[r2SCAN] Sc4ZrN5 (Immm), P interstitial defect (P_i) (remark: with one N atom pushed out of its site): interstitial phosphorus binding energy = -6.32 eV, effective volume of one added phosphorus atom = 22.4 Å³
[r2SCAN] ScZrN (P-6m2), interstitial P: interstitial phosphorus binding energy = 2.21 eV, effective volume of one added phosphorus atom = 17.4 Å³, change in the cell's net magnetic moment due to a single phosphorus interstitial = 1.13 μ_B
[r2SCAN] ilmenite-type LiNbO3, P interstitial defect (P_i): interstitial phosphorus binding energy = -4.04 eV, effective volume of one added phosphorus atom = 28.3 Å³, change in the cell's net magnetic moment due to a single phosphorus interstitial = 1 μ_B
[r2SCAN] TiV2C2 (Immm), P interstitial defect (P_i): interstitial phosphorus binding energy = 0.06 eV, effective volume of one added phosphorus atom = 10.5 Å³, change in the cell's net magnetic moment due to a single phosphorus interstitial = 0.00 μ_B
[r2SCAN] orthorhombic BeSiN2, P interstitial defect (P_i): interstitial phosphorus binding energy = -9.47 eV, effective volume of one added phosphorus atom = 22.5 Å³, change in the cell's net magnetic moment due to a single phosphorus interstitial = 1 μ_B
[r2SCAN] Zr3Zn2O (P4_132), P interstitial defect (P_i): interstitial phosphorus binding energy = 0.01 eV, effective volume of one added phosphorus atom = 17.3 Å³, change in the cell's net magnetic moment due to a single phosphorus interstitial = -3.31 μ_B
[r2SCAN] LaMg6Ga2 (P4/mmm), P interstitial defect (P_i): interstitial phosphorus binding energy = 0.58 eV, effective volume of one added phosphorus atom = 25.8 Å³, change in the cell's net magnetic moment due to a single phosphorus interstitial = 0.00 μ_B
[r2SCAN] GaZr4N3 (P6_3/mmc), P interstitial defect (P_i): interstitial phosphorus binding energy = 0.16 eV, effective volume of one added phosphorus atom = 4.1 Å³, change in the cell's net magnetic moment due to a single phosphorus interstitial = 0.00 μ_B